Simulation summary

WC run on RuNi intermetallic (P4/mmm), +3% shear deformation between [001] and [100] finished: electronic density of states near the Fermi level (within about 0.2 eV) = 1.378 states/eV per atom, Fermi velocity averaged over the Fermi surface = 3.690 10⁵ m/s, E_strained − E_unstrained = 6.441 meV/atom, shear stress τ = 5.731 GPa
GGA-PBE run on YPt5 (P6/mmm) finished: electronic density of states near the Fermi level (within about 0.2 eV) = 0.718 states/eV per atom
GGA-PBE run on TiMo3C4 (titanium molybdenum carbide) (C2/m), +1% equibiaxial strain in (001) finished: electronic density of states near the Fermi level (within about 0.2 eV) = 0.437 states/eV per atom
GGA-PBE run on La2MnAlO6 (R-3), on the lattice of La2MnFeO6 finished: electronic density of states near the Fermi level (within about 0.2 eV) = 0.309 states/eV per atom, spin polarisation near the Fermi level = 100 %, largest single-site spin moment (m_max) = 3.587 Bohr magnetons
DFT-LDA run on NbSTe (R3m) finished: electronic density of states near the Fermi level (within about 0.2 eV) = 1.058 states/eV per atom, Fermi velocity averaged over the Fermi surface = 2.089 10⁵ m/s
r²SCAN run on B1-MoN (Fm-3m) finished: electronic density of states near the Fermi level (within about 0.2 eV) = 0.840 states/eV per atom, Fermi velocity averaged over the Fermi surface = 5.991 10⁵ m/s
GGA-PBE run on In2MnFeO6 (indium manganese iron oxide) (R3), with the lattice vectors of Bi2MnFeO6 finished: electronic density of states near the Fermi level (within about 0.2 eV) = 0.523 states/eV per atom, spin polarisation near the Fermi level = -30.80 %, largest single-site spin moment (m_max) = 3.625 Bohr magnetons
BLYP run on MnIrGa2 intermetallic (P4/mmm) finished: electronic density of states near the Fermi level (within about 0.2 eV) = 0.388 states/eV per atom, Fermi velocity averaged over the Fermi surface = 5.590 10⁵ m/s, spin polarisation near the Fermi level = -11.32 %, largest single-site spin moment (m_max) = 2.385 Bohr magnetons
GGA-PBE run on ZnFeSe2 (zinc iron selenide) (P-4m2), with the lattice vectors of MnFeSe2 finished: electronic density of states near the Fermi level (within about 0.2 eV) = 0.725 states/eV per atom, Fermi velocity averaged over the Fermi surface = 2.492 10⁵ m/s, spin polarisation near the Fermi level = -47.98 %, largest single-site spin moment (m_max) = 2.352 Bohr magnetons
DFT-LDA run on karelianite (divanadium trioxide), +0.75% equibiaxial strain in (0001) (remark: doubtful) finished: electronic density of states near the Fermi level (within about 0.2 eV) = 0.480 states/eV per atom, spin polarisation near the Fermi level = 12.74 %
r²SCAN+rVV10 run on GaBNSb (P3m1) finished: electronic density of states near the Fermi level (within about 0.2 eV) = 0.306 states/eV per atom
GGA-PBEsol run on Ni3Ag3Bi2 intermetallic (Pm), with the lattice vectors of Ni3Ag3Sn2 finished: electronic density of states near the Fermi level (within about 0.2 eV) = 0.465 states/eV per atom
GGA-PBE run on IrCo2NiGe2 (iridium cobalt nickel germanide) (P-4m2) finished: electronic density of states near the Fermi level (within about 0.2 eV) = 1.149 states/eV per atom, spin polarisation near the Fermi level = -72.19 %, largest single-site spin moment (m_max) = 1.303 Bohr magnetons
rSCAN run on NiAg2 intermetallic (Immm), with the lattice vectors of NiCu2 finished: electronic density of states near the Fermi level (within about 0.2 eV) = 0.350 states/eV per atom, Fermi velocity averaged over the Fermi surface = 7.572 10⁵ m/s
GGA-PBEsol run on TaPbSe2 (tantalum lead selenide) (P-6m2), +6.75% shear deformation between [0001] and [1-100] finished: electronic density of states near the Fermi level (within about 0.2 eV) = 0.449 states/eV per atom, Fermi velocity averaged over the Fermi surface = 4.830 10⁵ m/s
r²SCAN run on NbZrO4 (P-4m2), -2.4% biaxial strain in the (001) plane finished: electronic density of states near the Fermi level (within about 0.2 eV) = 0.656 states/eV per atom
GGA-PBEsol run on Sc3GaSi (scandium gallium silicide) (Pm-3m) (remark: doubtful) finished: electronic density of states near the Fermi level (within about 0.2 eV) = 0.665 states/eV per atom
optB88-vdW run on TiHfSiN (R3m) finished: electronic density of states near the Fermi level (within about 0.2 eV) = 0.546 states/eV per atom, Fermi velocity averaged over the Fermi surface = 4.652 10⁵ m/s
PBE+D2 run on CuO (P42/mmc), +4.5% biaxial strain in the (100) plane finished: electronic density of states near the Fermi level (within about 0.2 eV) = 0.565 states/eV per atom, Fermi velocity averaged over the Fermi surface = 2.947 10⁵ m/s
PBEsol+D3(BJ) run on cerium hexaboride (Pm-3m), under uniaxial strain of +1% in the [111] direction (remark: doubtful) finished: electronic density of states near the Fermi level (within about 0.2 eV) = 0.691 states/eV per atom, spin polarisation near the Fermi level = 59.06 %
AM05 run on Mg7Ti intermetallic (P-6m2), +1.5% equibiaxial strain in (0001) finished: electronic density of states near the Fermi level (within about 0.2 eV) = 0.671 states/eV per atom, spin polarisation near the Fermi level = 6.57 %, largest single-site spin moment (m_max) = 1.187 Bohr magnetons
PBE+D3(BJ) run on NbPCl (P-6m2) finished: electronic density of states near the Fermi level (within about 0.2 eV) = 0.476 states/eV per atom
GGA-PBEsol run on ordered Sr0.5Ca0.5Al2Si2 (P2/m), -2% equibiaxial strain in (001) (remark: doubtful) finished: electronic density of states near the Fermi level (within about 0.2 eV) = 0.109 states/eV per atom
DFT-LDA run on NbTi3C4 (niobium titanium carbide) (R-3m), -1% equibiaxial strain in (0001) finished: electronic density of states near the Fermi level (within about 0.2 eV) = 0.249 states/eV per atom, E_strained − E_unstrained = 3.943 meV/atom, average in-plane stress (tensile positive) = -6.272 GPa
GGA-PBE run on Sn2Pb5Si (R3m) finished: electronic density of states near the Fermi level (within about 0.2 eV) = 0.269 states/eV per atom
r²SCAN run on lutecium (P63/mmc), +1% equibiaxial strain in (0001) finished: electronic density of states near the Fermi level (within about 0.2 eV) = 1.667 states/eV per atom, Fermi velocity averaged over the Fermi surface = 3.034 10⁵ m/s, E_strained − E_unstrained = 1.071 meV/atom, average in-plane stress (tensile positive) = 1.080 GPa
optB88-vdW run on PtNiSi (P63/mmc) (remark: doubtful: it relaxed to a cell whose proportions differ from the given one's by over 8%) finished: electronic density of states near the Fermi level (within about 0.2 eV) = 0.451 states/eV per atom
rSCAN run on Ta3TiB4 (tantalum titanium boride) (Pm-3m) finished: electronic density of states near the Fermi level (within about 0.2 eV) = 0.210 states/eV per atom
rSCAN run on elemental gallium (Cmce), (100)-plane biaxial strain: +3.6%, cell clamped out of plane finished: electronic density of states near the Fermi level (within about 0.2 eV) = 0.214 states/eV per atom
GGA-PBE run on HfTi2V2N5 (hafnium titanium vanadium nitride) (R3m), +1.6% equibiaxial strain in (0001) finished: electronic density of states near the Fermi level (within about 0.2 eV) = 0.643 states/eV per atom, E_strained − E_unstrained = 6.095 meV/atom, average in-plane stress (tensile positive) = 6.079 GPa
GGA-PBE run on ordered Si0.5Ge0.25Sn0.25 (P3m1), under uniaxial strain of -1.5% in the [1-100] direction finished: electronic density of states near the Fermi level (within about 0.2 eV) = 0.118 states/eV per atom
r²SCAN run on PbGe7 (lead germanide) (P3m1), under uniaxial strain of +1.2% in the [1-100] direction finished: electronic density of states near the Fermi level (within about 0.2 eV) = 0.117 states/eV per atom